{"compound": "rhombohedral Sr-Mg-Ir-Zn compound SrMgIrZn", "space_group": "R3m, no. 160", "method": "DFT-r2SCAN", "Fermi-level density of states g(E_F) in the presence of SOC [per eV per atom]": 0.53}
{"compound": "tetragonal Ba-In-Bi compound BaIn4Bi2", "space_group": "P4_2/mnm, no. 136", "method": "r2SCAN+rVV10", "Fermi-level density of states g(E_F) in the presence of SOC [per eV per atom]": 0.43}